Simulation summary

We ran DFT (r2SCAN) on Ca4Ga5As (Pm) and found that its density is 4.26 g/cm³, its ΔE vs. competing phases is 23 meV per atom, its E_coh per atom is 3.31 eV/atom and its Fermi-level density of states is 0.13 per eV per atom.
When MnCoAl (P4_2/mnm) is calculated with DFT (r2SCAN), the density is 6.19 g/cm³, the ΔE vs. competing phases is 44 meV per atom, the E_coh per atom is 4.20 eV/atom and the Fermi-level density of states is 0.35 per eV per atom.
We ran DFT (r2SCAN) on Bi2SnS5 (P2_1/m) and found that its density is 5.11 g/cm³, its ΔE vs. competing phases is 28 meV per atom and its E_coh per atom is 3.25 eV/atom.
When NbFe2 (Fd-3m) is calculated with DFT (r2SCAN), the density is 8.29 g/cm³, the ΔE vs. competing phases is 8 meV per atom, the E_coh per atom is 5.27 eV/atom and the Fermi-level density of states is 1.07 per eV per atom.